Computed values

1. hafnium platinum nickel germanide (Hf2PtNiGe2) (space group R3m): DFT-PBEsol conduction-band effective mass 0.78 m₀
2. rhombohedral KNbO3 (space group R3m), +4.5% shear strain between [11-20] and [1-100]: SevenNet-l3i5 (machine-learned potential) elastic strain energy 4.826 meV atom⁻¹, shear component of the stress tensor 2.520 GPa
3. copper lead arsenide (CuPb2As3) (space group Cc), (010) plane strained biaxially by -1.5%: DFT (LDA) electronic density of states near the Fermi level (within about 0.4 eV) 0.260 states/eV per atom, elastic strain energy 3.570 meV atom⁻¹, half-trace of the in-plane stress tensor (compression negative) -1.415 GPa
4. Mg2CdZnSe4 (space group P3m1): DFT (r2SCAN) formation energy -1.12 eV per atom
5. ZrTiAs2 (space group P-3m1): DFT (LDA) V/N 18.0 Å3/atom
6. Zr2NbIr2 intermetallic (space group Immm): DFT-PBEsol Voigt–Reuss–Hill shear modulus 49.29 GPa, isotropic Young's modulus in the Voigt–Reuss–Hill (VRH) scheme 136.3 GPa, VRH Poisson's ratio 0.383, longitudinal sound velocity vl (polycrystalline) 4.710 km/s, polycrystalline transverse sound velocity 2.054 km/s, Debye temperature derived from elastic moduli 259.9 K
7. La2AgCd3 (space group P-6m2): DFT-PBEsol Debye temperature derived from elastic moduli 211.8 K
8. cubic cerium(IV) oxide, +3% [001]/[110] shear strain: r2SCAN+D3(BJ) lowest zone-center optical phonon frequency (negative if imaginary) 267.1 cm⁻¹, average high-frequency dielectric constant 6.893, mean long-wavelength refractive index 2.625 [measured: unstrained CeO2 (fluorite, Fm-3m): electronic permittivity = 5.31, refractive index = 2.2 (infrared)]